Simulation summary

crystal  symmetry  system  theory  remark  E_form [eV]
Co  Fm-3m, No. 225  neutral native Co interstitial (Co_i), 27-atom simulation cell, with respect to the elemental phases  EAM (force field)  -  7.79
Cd2MgS4Zn  P3m1, No. 156  neutral S vacancy defect (VS) (next to 1 Cd and 3 Zn), 32-atom simulation cell, with respect to the elemental phases  PBE  doubtful: it includes the strain energy of another functional's geometry  3.54
AsBrMg2  R3m, No. 160  neutral As vacancy defect (VAs), 28-atom simulation cell, with respect to the elemental phases  PBEsol  -  2.18
Li2NbO6Ta  R3, No. 146  neutral Nb antisite on the Li site (NbLi) (site 1 of 2), 40-atom simulation cell, with respect to the elemental phases  PBEsol  doubtful: it includes the strain energy of another functional's geometry  2.23
Mg4PbP2As2  P4/mmm  neutral P vacancy, 36-atom cell, from the pure elements  SevenNet-l3i5 (machine-learned potential)  doubtful: the cells may differ in a second way, such as a distortion that only some of them made, so their differences needn't come from the stated change  -0.83
rhombohedral BiFeO3  R3c  neutral Bi vacancy, 30-atom cell, from the pure elements  LDA  doubtful: it includes the strain energy of another functional's geometry  4.21
willemite-II N4Si3  -  neutral Si vacancy defect (VSi), 28-atom supercell, Si-rich conditions  PBE  -  10.08
As2CoMnNa2  P-4m2, No. 115  neutral N interstitial defect (N_i), 24-atom simulation cell, with respect to the elemental phases  PET-OMat-S (machine-learned potential)  -  1.08
rhombohedral GaLaO3  R-3c, No. 167  neutral Ga vacancy defect (VGa), 30-atom simulation cell, with respect to the elemental phases  PET-OMat-S (machine-learned potential)  -  8.15
Ga3LaPd2  P6/mmm, No. 191  neutral La vacancy defect (VLa), 36-atom simulation cell, with respect to the elemental phases  SevenNet-l3i5 (machine-learned potential)  -  3.33
Ge7Si  Pmm2, No. 25  neutral Ge vacancy defect (VGe) (site 2 of 5), 32-atom supercell, Si-rich conditions  MACE-MPA-0 (machine-learned potential)  -  1.82
AgSnSe2  R-3m  neutral Se-on-Sn antisite, 28-atom cell, from the pure elements  PET-OMAD-S (machine-learned potential)  -  1.38